DFT results

formula & space group & system & functional & remark & result \\
\hline
N on O's site in amorphous In-Ga-Zn oxide (In:Ga:Zn = 2:3:1) & - & at an O site originally bonded to Ga at 1.84 Å, Ga at 1.87 Å, In at 2.07 Å, Fermi level at the conduction band minimum, against ½N2 and ½O2 & HSE06 (relaxed in HSE06) & a learned potential made the glass; not checked against measurements, and a related check on crystals missed; one site in one model; the glass itself moved as HSE06 relaxed it & formation energy (charge +1) 6.33 eV; formation energy (charge 0) 4.59 eV; formation energy (charge -1) 3.48 eV \\
bixbyite indium(III) oxide & Ia$\bar{3}$ & pair made of calcium substituting for indium and an indium-site vacancy, in the lowest-energy configuration along its migration path & PBEsol & the pair may not be bound; a rival form or path lies close; not checked against measurements & lowest principal value of the elastic dipole (positive if it expands the crystal) (charge -4, Fermi level at the valence band top) 12.0 eV; middle principal value of the elastic dipole (positive if it expands the crystal) (charge -4, Fermi level at the valence band top) 13.5 eV; highest principal value of the elastic dipole (positive if it expands the crystal) (charge -4, Fermi level at the valence band top) 19.6 eV \\